Q: What does DFT-r2SCAN give for nitrogen at the antimony position in GaSb (gallium antimonide) (neutral)?
A: The N–Ga interatomic distance (4 closest Ga neighbours) is 2.09 Å and the k_stretch(N–Ga) for the 4 nearest Ga atoms is 3.2 eV/Å².